crystal & space group & theory & result \\
\hline
BaAu2SnSe4 & I222 & r²SCAN+rVV10 & b-axis hole mass mh,b 0.28 m0; mh* (∥ c) 0.52 m0; hole mass along the a-axis 1.8 m0 \\
Zr(AsO4)F & C2/m & DFT-r2SCAN & hole effective mass at 2° from the c* axis 3.3 m0; hole mass 2° off the a-axis 12 m0; b-axis hole mass mh,b 22 m0 \\
Cu4TiS4 & I-42m & DFT-r2SCAN & hole effective mass in the ab plane 1.6 m0; mh* (∥ c) 3.4 m0 \\
TlCaSeBr & R3m & r²SCAN+rVV10 & hole effective mass in the ab plane 1.1 m0; mh* (∥ c) 0.33 m0 \\
C16H10F2O3 & P-1 & r²SCAN+rVV10 & hole mass 20° off the a-axis 2.6 m0; hole effective mass at 3° from [111] 4.0 m0; hole effective mass at 11° from [01−1] 20 m0 \\
SmCuS2 & P21/c & DFT-r2SCAN & hole effective mass at 7° from [101] 0.38 m0; hole effective mass at 10° from [10−1] 1.3 m0; b-axis hole mass mh,b 1.6 m0 \\
Cs2K2SI2 & I4/mmm & r²SCAN+rVV10 & hole effective mass in the ab plane 1.1 m0 \\
C12H7N3OS & Cc & r²SCAN+rVV10 & hole band mass in a direction inclined at 5° to [001] 4.4 m0; b-axis hole mass mh,b 7.1 m0; hole effective mass at 5° from the normal to the bc plane 20 m0 \\
BaSn3S4 & Pm & r²SCAN+rVV10 & hole effective mass at 10° from the c* axis 2.8 m0; effective hole mass at right angles to that direction 0.31 m0 \\
CsLiPb2Br6 & R3 & r²SCAN+rVV10 & hole effective mass in the ab plane 0.76 m0; mh* (∥ c) 0.56 m0 \\
C6H4N2O & P21/c & r²SCAN+rVV10 & hole effective mass at 3° from the normal to the bc plane 1.9 m0; hole band mass in a direction inclined at 3° to [001] 11 m0; b-axis hole mass mh,b 18 m0 \\
CN & Pnnm & DFT-r2SCAN & b-axis hole mass mh,b 0.39 m0; hole mass along the a-axis 0.61 m0; mh* (∥ c) 1.6 m0 \\
KUO3Br & Cmcm & DFT-r2SCAN & hole mass along the a-axis 2.1 m0; mh* (∥ c) 2.2 m0 \\
LaBTeO5 & Pbca & DFT-r2SCAN & mh* (∥ c) 4.0 m0; b-axis hole mass mh,b 6.3 m0; hole mass along the a-axis 10 m0 \\
C15H12Ag2N4O6S & P-1 & r²SCAN+rVV10 & effective mass of holes in the [110] direction 3.0 m0 \\
Rb3KCr2Cl9 & P-3m1 & r²SCAN+U+rVV10 & hole effective mass in the ab plane 1.6 m0; mh* (∥ c) 2.6 m0 \\
CsNaPbS2 & C2/m & r²SCAN+rVV10 & b-axis hole mass mh,b 2.0 m0; hole effective mass at 9° from the normal to the bc plane 4.6 m0; hole band mass in a direction inclined at 9° to [001] 19 m0 \\
C8H14CoO12 & P-1 & r²SCAN+U+rVV10 & hole effective mass at 11° from [10−1] 11 m0; hole effective mass at 25° from [101] 20 m0 \\
AgF2 & Immm & r²SCAN+rVV10 & hole mass along the a-axis 3.2 m0; mh* (∥ c) 4.5 m0; b-axis hole mass mh,b 6.2 m0 \\
Y2Te3 & P-1 & r²SCAN+rVV10 & hole effective mass at 4° from [1−10] 0.38 m0; hole effective mass at 4° from [110] 0.39 m0; effective mass of holes along c* 1.2 m0 \\
CoIn2SnO6 & R3 & r²SCAN+U & hole effective mass in the ab plane 4.8 m0; mh* (∥ c) 10 m0 \\
Mg6ZnCoO8 & P4/mmm & r²SCAN+U & hole effective mass in the ab plane 2.8 m0 \\
FrRh5S8 & C2/m & DFT-r2SCAN & hole mass 8° off the a-axis 1.1 m0; b-axis hole mass mh,b 4.1 m0; hole effective mass at 8° from the c* axis 5.6 m0 \\
MgSiTeO6 & P-31c & DFT-r2SCAN & hole effective mass in the ab plane 12 m0; mh* (∥ c) 2.5 m0 \\